MnBiNbO5 (P1), Cd substituting for Bi, 1 in 4 by BEEF-vdW -> computed largest gap near E_F 0.745 eV, computed HOMO-LUMO energy gap ΔE_HL 0.745 eV
SrAg2BiF8 (P-1, triclinic), neutral silver vacancy (V(Ag)), 36 atoms/cell by GGA-PBEsol (remark: doubtful: the average over energy may be far from the value at the Fermi level itself, and can even change the other way) -> DOS within ~0.4 eV of E_F 0.406 states/eV per atom